Simulation summary

compound & system & theory & remark & calculated bandgap shift upon doping, measured between the host-like band edges [eV] \\
\hline
Ge (Fd-3m) doped with 0.781 at.% substitutional Zn (3.4×10²⁰ cm⁻³) & periodic array of neutral dopants, at the undoped r2SCAN lattice, no spin-orbit coupling, conduction band edge taken at L & TASK on r²SCAN geometries & the same calculation in HSE06 missed its lab check; the band edge that is followed isn't the host's outermost in this method & -0.097 \\
2H-WSe2 (P63/mmc) with Te on 6.25% of the Se sites (2.0×10²¹ cm⁻³) & bulk layered crystal, periodic array of neutral dopants, at the undoped r2SCAN+rVV10 lattice, no spin-orbit coupling & r²SCAN on r²SCAN+rVV10 geometries & the same calculation in HSE06 missed its lab check & -0.050 \\